VPt2S2Se4 (P-3m1) (AFM, alternating (10-10) planes) was studied in DFT (LDA) (remark: doubtful: it includes the strain energy of another functional's geometry), where its energy relative to the ferromagnetic start equals 86.90 meV per V atom. Within TM, D022 VPt3 (AFM, alternating (110) planes) (remark: doubtful: it includes the strain energy of another functional's geometry) is found to have an energy relative to the ferromagnetic start of -12.75 meV per V atom. V4Se7S (P3m1) (no spin) was studied in HSE06+D3(BJ) (remark: doubtful: it includes the strain energy of another functional's geometry), where its energy relative to the ferromagnetic start equals 329.6 meV per V atom. the magnesium vanadium oxide MgV2O4 (Cmcm) (spin-restricted) was studied in DFT-HSE06 (remark: doubtful: it includes the strain energy of another functional's geometry), where its energy relative to the ferromagnetic start equals 1342 meV per V atom. the hafnium vanadium selenide HfVSe4 (P21/m) (AFM, alternating (010) planes) was studied in r2SCAN+D3(BJ) (remark: doubtful: it includes the strain energy of another functional's geometry), where its energy relative to the ferromagnetic start equals 151.6 meV per V atom. Within TM, the Ta-V-Pt compound Ta5VPt2 (P-4m2) (spin-restricted) (remark: doubtful: it includes the strain energy of another functional's geometry) is found to have an energy relative to the ferromagnetic start of 15.64 meV per V atom. the vanadium indium oxide VIn3O6 (R3) (AFM, alternating (10-10) planes) was studied in DFT-r2SCAN (remark: doubtful: it includes the strain energy of another functional's geometry), where its energy relative to the ferromagnetic start equals -1.90 meV per V atom. Cs2NaVClF5 (I4mm) (AFM, alternating (001) planes) was studied in DFT-r2SCAN (remark: doubtful: it includes the strain energy of another functional's geometry), where its energy relative to the ferromagnetic start equals -1.35 meV per V atom. the lead vanadium sulfide PbVS3 (Cmc21) (AFM, alternating (100) planes) was studied in DFT-r2SCAN (remark: doubtful: it includes the strain energy of another functional's geometry), where its energy relative to the ferromagnetic start equals 12.57 meV per V atom. VPtS3Se (P3m1) (AFM, alternating (0001) planes) was studied in TM (remark: doubtful: it includes the strain energy of another functional's geometry), where its energy relative to the ferromagnetic start equals -1.31 meV per V atom. Within DFT-r2SCAN, Sr2VNbO6 (C2/m) (spins alternating (001) planes) (remark: doubtful: it includes the strain energy of another functional's geometry) is found to have an energy relative to the ferromagnetic start of -105.2 meV per V atom. NbVS2Se2 (P-3m1) (no spin) was studied in rVV10+SOC (remark: doubtful: the k-mesh, or the interpolation on it, may be too coarse), where its energy relative to the ferromagnetic start equals 33.65 meV per V atom. the lanthanum vanadium oxide La5V2O12 (C2/m) (AFM, alternating (110) planes) was studied in DFT-r2SCAN (remark: doubtful), where its energy relative to the ferromagnetic start equals -95.11 meV per V atom. Within WC, V2SnO6 (P-31m) (no spin) (remark: doubtful: it includes the strain energy of another functional's geometry) is found to have an energy relative to the ferromagnetic start of 49.57 meV per V atom. the potassium vanadium bromide KV2Br6 (P-31m) (spin-restricted) was studied in SOGGA (remark: doubtful: it includes the strain energy of another functional's geometry), where its energy relative to the ferromagnetic start equals 826.5 meV per V atom. RbCaVI2Cl4 (C2) (spins alternating (110) planes) was studied in WC (remark: doubtful: it includes the strain energy of another functional's geometry), where its energy relative to the ferromagnetic start equals 3.99 meV per V atom.